DFT results

## langasite-type Ba3Zn3(TeO6)(PO4)2, at 300 kelvin
r2SCAN results
κL along a: 1.3 W/m·K
κph ∥ b: 1.3 W/m·K
κ_lat (c axis): 2.2 W/m·K

## orthorhombic Rb2FeF5 in Pnma, at 300 kelvin
r2SCAN+U results
lattice heat conductivity: 0.83 W/m·K
lattice contribution to thermal conductivity in the isotopically pure limit: 0.84 W/m·K
κL at 100 nm grain size: 0.78 W/m·K
phonon thermal diffusivity Dph: 0.37 mm²/s
constant-volume volumetric heat capacity ρc_v: 2.24 MJ/(m³ K)
heat-capacity-weighted anharmonic phonon linewidth as a percentage of frequency: 6.5

## LiSrAs in Pnma, at 600 K
r2SCAN results
lattice heat conductivity: 1.2 W/m·K
lattice contribution to thermal conductivity in the isotopically pure limit: 1.2 W/m·K
κL at 100 nm grain size: 1.1 W/m·K
phonon thermal diffusivity Dph: 0.69 mm²/s
constant-volume volumetric heat capacity ρc_v: 1.75 MJ/(m³ K)
heat-capacity-weighted anharmonic phonon linewidth as a percentage of frequency: 5.5

## shimazakiite-4O (Ca2B2O5), at 600 kelvin
r2SCAN results
lattice heat conductivity: 2.0 W/m·K
lattice contribution to thermal conductivity in the isotopically pure limit: 2.0 W/m·K
κL at 100 nm grain size: 1.8 W/m·K
phonon thermal diffusivity Dph: 0.67 mm²/s
constant-volume volumetric heat capacity ρc_v: 2.92 MJ/(m³ K)
heat-capacity-weighted anharmonic phonon linewidth as a percentage of frequency: 5.0

## ottemannite Sn2S3, at 300 kelvin
r2SCAN+rVV10 results
κL along a: 0.99 W/m·K
κph ∥ b: 4.7 W/m·K
κ_lat (c axis): 0.78 W/m·K

## monoclinic Y2CoTiO6 in P21/c, at 600 kelvin
r2SCAN+U results
lattice heat conductivity: 2.6 W/m·K
lattice contribution to thermal conductivity in the isotopically pure limit: 2.6 W/m·K
κL at 100 nm grain size: 2.3 W/m·K
phonon thermal diffusivity Dph: 0.78 mm²/s
constant-volume volumetric heat capacity ρc_v: 3.40 MJ/(m³ K)
heat-capacity-weighted anharmonic phonon linewidth as a percentage of frequency: 5.7

## trigonal PdF3 in P321, at 300 kelvin
r2SCAN results
κL along a: 1.6 W/m·K
κph ∥ b: 1.6 W/m·K
κ_lat (c axis): 2.8 W/m·K

## orthorhombic Fe3(BO3)2 in Pnnm, at 600 kelvin
r2SCAN+U results
κL along a: 2.9 W/m·K
κph ∥ b: 2.6 W/m·K
κ_lat (c axis): 2.3 W/m·K

## orthorhombic Zr2Te in Pnma, at 300 kelvin
r2SCAN results
remark: metallic, and in good metals electrons carry most of the heat; the lattice part leaves out scattering by electrons, so may be too high
κL along a: 3.1 W/m·K
κph ∥ b: 5.7 W/m·K
κ_lat (c axis): 3.8 W/m·K

## hexagonal Mn5Ge3 in P63/mcm, at 600 kelvin
r2SCAN results
remark: metallic, and in good metals electrons carry most of the heat; by PBEsol, their part is 7.7 W/(m K) at 300 K; the lattice part leaves out scattering by electrons, so may be too high
κL along a: 2.4 W/m·K
κph ∥ b: 2.4 W/m·K
κ_lat (c axis): 3.5 W/m·K

## tavorite LiV(PO4)F, at 300 kelvin
r2SCAN+U results
κL along a: 3.2 W/m·K
κph ∥ b: 5.0 W/m·K
κ_lat (c axis): 3.2 W/m·K

## tetragonal CeTeCl in P4/nmm, at 600 kelvin
r2SCAN+rVV10 results
lattice heat conductivity: 1.9 W/m·K
lattice contribution to thermal conductivity in the isotopically pure limit: 1.9 W/m·K
κL at 100 nm grain size: 1.7 W/m·K
phonon thermal diffusivity Dph: 1.3 mm²/s
constant-volume volumetric heat capacity ρc_v: 1.48 MJ/(m³ K)
heat-capacity-weighted anharmonic phonon linewidth as a percentage of frequency: 4.2